Calculated properties

compound & symmetry & case & experiment & theory & result \\
\hline
trigonal MnSiF₆ & P3̄1c, #163 & - & - & r²SCAN+U & density 3.52 g/cm³; energy above competing phases 7 meV/atom \\
trigonal GdRhWO₆ & P3̄1c, #163 & - & - & r²SCAN+U & density 7.81 g/cm³; energy above competing phases 52 meV/atom \\
cubic PBr₅ & P4̄3m, #215 & - & PBr5 (Pbcm): density 3.6 g/cm³ & r²SCAN+D4 & density 3.25 g/cm³; energy above competing phases -36 meV/atom \\
Li2Cu2HfSe4 & P-42m & - & - & PBE & density 5.04 g/cm³; energy above competing phases 54 meV/atom; cohesive energy 3.87 eV/atom \\
orthorhombic KMn₂P₂ & Pnma, #62 & - & - & r2SCAN & density 3.41 g/cm³; energy above competing phases 136 meV/atom; cohesive energy 3.36 eV/atom; states at Fermi level 0.35 per eV per atom \\
Ba2MgI6 & P-3 & - & - & vdW-DF-cx & density 5.24 g/cm³; energy above competing phases 45 meV/atom \\
tetragonal La₂YBC₃ & P4/mmm, #123 & - & - & r2SCAN & density 5.64 g/cm³; energy above competing phases 38 meV/atom; cohesive energy 6.27 eV/atom; states at Fermi level 0.13 per eV per atom \\
tetragonal CsBa₂BrCl₄ & I4/mcm, #140 & - & - & r²SCAN+rVV10 & density 3.87 g/cm³; energy above competing phases 62 meV/atom; cohesive energy 4.22 eV/atom \\
Gd2Pt12B5 & P1 & - & - & r2SCAN & density 16.09 g/cm³; energy above competing phases 29 meV/atom; cohesive energy 6.26 eV/atom; states at Fermi level 0.30 per eV per atom \\
orthorhombic CaMo₂O₇ & Cmme, #67 & - & - & r2SCAN & density 3.63 g/cm³; energy above competing phases 43 meV/atom; cohesive energy 5.76 eV/atom \\
antifluorite Na₂S & - & - & density 1.856 g/cm³ (C1), cohesive energy 2.94 eV per atom (heats of formation) & r2SCAN & density 1.88 g/cm³; cohesive energy 2.98 eV/atom \\
rhombohedral KAu₃Tl₂As₂ & R3̄m, #166 & - & - & r²SCAN+rVV10 & density 9.61 g/cm³; cohesive energy 3.11 eV/atom \\
SrRh2Si2 & I4/mmm & no spin & - & r2SCAN & density 6.46 g/cm³; cohesive energy 5.39 eV/atom; states at Fermi level 0.26 per eV per atom \\
monoclinic Y₂O₃ & - & - & density 5.41 g/cm³ (monoclinic, theoretical (X-ray) density); Y2O3 (Ia-3): cohesive energy 6.92 eV per atom & PBE & density 5.37 g/cm³; cohesive energy 7.08 eV/atom \\
monoclinic CoPdCl₄ & P2/m, #10 & - & - & r²SCAN+U & density 3.74 g/cm³; energy above competing phases 43 meV/atom \\
CoRhGe2 & P21/m & - & - & r2SCAN & density 9.01 g/cm³; energy above competing phases 18 meV/atom; cohesive energy 4.79 eV/atom; states at Fermi level 0.31 per eV per atom \\
monoclinic CdS₂O₇ & P2₁/c, #14 & - & - & r2SCAN & density 2.89 g/cm³; energy above competing phases 15 meV/atom; cohesive energy 4.09 eV/atom \\
BaZn2Sb2 & I4/mmm & - & - & r²SCAN+rVV10 & density 6.26 g/cm³; cohesive energy 2.85 eV/atom; states at Fermi level 0.06 per eV per atom \\
hexagonal La₂CuPO₂ & P6₃/mmc, #194 & - & - & PBE & density 6.20 g/cm³; energy above competing phases -53 meV/atom; cohesive energy 5.97 eV/atom \\
monoclinic LaThPN₄ & Pm, #6 & - & - & r²SCAN+rVV10 & density 7.62 g/cm³; cohesive energy 6.31 eV/atom \\
Ti3O2 & Amm2 & - & - & r2SCAN & density 4.95 g/cm³; energy above competing phases 53 meV/atom; cohesive energy 6.21 eV/atom; states at Fermi level 0.13 per eV per atom \\
tetragonal KMgInSb₂ & I4̄m2, #119 & - & - & r²SCAN+rVV10 & density 4.38 g/cm³; energy above competing phases 23 meV/atom; cohesive energy 2.70 eV/atom \\
tetragonal CsAuO & I4/mmm, #139 & - & CsAuO (tetragonal, KAgO type, I-4): density 7.26 g/cm³ (directly measured density) & PBE & density 6.76 g/cm³; energy above competing phases -74 meV/atom; cohesive energy 3.15 eV/atom \\
orthorhombic Li₂HgSI₂ & Cmc2₁, #36 & - & - & r²SCAN+rVV10 & density 4.72 g/cm³; energy above competing phases -5 meV/atom; cohesive energy 2.66 eV/atom \\